Calculated properties

At the r2SCAN level, tetragonal In4GaSn (No. 123) shows an average Bader volume of In of 25.1 Å³, an average Bader volume of Ga of 22.8 Å³ and an average Bader volume of Sn of 28.1 Å³. According to r2SCAN, trigonal Y2PdAl6 (No. 164) has an average Bader volume of Y of 16.4 Å³, an average Bader volume of Pd of 28.6 Å³ and an average Bader volume of Al of 18.2 Å³. According to r²SCAN+rVV10, triclinic (O2)FeF6 (No. 2) has an average Bader volume of Fe of 5.6 Å³, an average Bader volume of O of 10.2 Å³ and an average Bader volume of F of 13.4 Å³. At the r²SCAN+rVV10 level, Sb2AsP (Pm) shows an average Bader volume of Sb of 25.1 Å³, an average Bader volume of As of 24.5 Å³ and an average Bader volume of P of 24.0 Å³.